α-cristobalite SiO2(101) with 4.9 single silanols per nm², reaction O-TaCl4* + GeH4 → O-TaHCl3* + GeH3Cl (ligand swap with a co-reactant; following O-H* + TaCl5 → O-TaCl4* + HCl; the grafted Ta is bonded to one O and one OH of the surface), 1.63 nm² cell by r²SCAN+rVV10 (remark: not checked against measurements) -> activation barrier from the adsorbed state 1.12 eV, transition state energy with respect to the isolated reactants 0.85 eV, energy barrier of the reverse surface reaction, from adsorbed products 0.35 eV, overall energy barrier including desorption (largest rise from any state to a later one) 1.24 eV